Computed values

orthorhombic BaAuCmSe$_{3}$ (Cmcm) by r2SCAN+rVV10 => V$_{zz}$ at the Ba nucleus 1.33 ×10²¹ V/m², Ba quadrupolar asymmetry parameter η$_{Q}$ 0.59, magnitude of e²qQ/h at the Ba site 7.58 MHz, highest Ba NQR frequency 4.01 MHz